Calculated properties

one Pb atom on free-standing monolayer 1H-MoS2 with O in place of one S of the upper face, where it lands from above; r2SCAN+rVV10 (remark: this method missed its lab check); height above the mid-plane of the sheet: 3.44 Å
single P atom on a freestanding 1H-WS2 monolayer with one S vacancy in the top surface, site reached from the underside; r2SCAN+rVV10; height above the sheet's mid-plane: -3.64 Å; AIM atomic charge q(P): 0.28 e; on-site magnetic moment of P within the PAW radius: 0.38 Bohr magnetons; minimum interatomic distance d_min between guest phosphorus and the sheet's sulfur: 2.03 Å; largest sheet-atom displacement: 0.05 Å; magnetic moment from the integrated net spin density: 1 Bohr magnetons
one H atom on free-standing monolayer h-BN with a 21.8° tilt grain boundary of pentagons and heptagons containing B–B bonds, as landed from below on the face-asymmetric relaxed defect (upper side defined); r2SCAN+rVV10; height above the sheet's mid-plane: -1.01 Å; AIM atomic charge q(H): -0.69 e; on-site magnetic moment of H within the PAW radius: 0.08 Bohr magnetons; minimum interatomic distance d_min between guest hydrogen and the sheet's boron: 1.34 Å; largest sheet-atom displacement: 0.22 Å; magnetic moment from the integrated net spin density: 1 Bohr magnetons
one Zn atom on free-standing monolayer GaS with one S vacancy in the upper face, at its deepest site; r2SCAN+rVV10 (remark: a lower state that displaces an atom of the sheet isn't counted); height above the mid-plane of the sheet: 1.78 Å; Bader partial charge of zinc: 0.02 e; atomic moment of zinc by Hirshfeld analysis: 0.45 Bohr magnetons; spin moment of the whole cell (N↑ − N↓): 2 Bohr magnetons
free-standing monolayer h-BN with a Stone-Wales defect and one adsorbed Sr atom, adsorbed state for incidence from below; r2SCAN+rVV10 (remark: this method missed its lab check; the atom heals the defect); height above the mid-plane of the sheet: -3.53 Å
Hf/1T-TiS2 monolayer with one upper-face S monovacancy (one Hf atom, no substrate), at the preferred binding site; r2SCAN+rVV10 (remark: the atom pulls one of the sheet's from its place); height above the mid-plane of the sheet: 1.39 Å; Bader partial charge of hafnium: 1.90 e; atomic moment of hafnium by Hirshfeld analysis: 0.11 Bohr magnetons; spin moment of the whole cell (N↑ − N↓): 4 Bohr magnetons; shortest Hf-S distance: 2.29 Å; shortest Hf-Ti distance: 3.04 Å
single Zr atom on Se-deficient freestanding monolayer InSe, one Se atom removed from the top surface, adsorbed state for incidence from below; r2SCAN+rVV10 (remark: this method missed its lab check); height above the mid-plane of the sheet: -3.51 Å
single Re atom on free-standing monolayer 1H-WS2 with one S of the top layer substituted by O, adsorbed from above; r2SCAN+rVV10 (remark: this method missed its lab check); height above the mid-plane of the sheet: 2.14 Å
Re/1T-PtS2 monolayer with one upper-face S monovacancy (one Re atom, no substrate), adsorbed from above; r2SCAN+rVV10 (remark: this method missed its lab check); height above the mid-plane of the sheet: 1.36 Å
single Pb atom on free-standing monolayer 1H-MoTe2 with one Te of the top layer substituted by O, adsorbed state for incidence from below; r2SCAN+rVV10 (remark: this method missed its lab check); height above the mid-plane of the sheet: -4.61 Å
Sr/1T-HfS2 monolayer with one upper-face S monovacancy (one Sr atom, no substrate), adsorbed state for incidence from below; r2SCAN+rVV10 (remark: this method missed its lab check); height above the mid-plane of the sheet: -3.18 Å
one Nb adatom on free-standing monolayer 1T-PtSe2 with one Pt vacancy, at the first-order saddle point of the penetration path; r2SCAN+rVV10; height above the mid-plane of the sheet: 2.17 Å; Bader partial charge of niobium: 1.37 e; atomic moment of niobium by Hirshfeld analysis: 1.23 Bohr magnetons; spin moment of the whole cell (N↑ − N↓): 1 Bohr magnetons; shortest Nb-Se distance: 2.37 Å; shortest Nb-Pt distance: 2.49 Å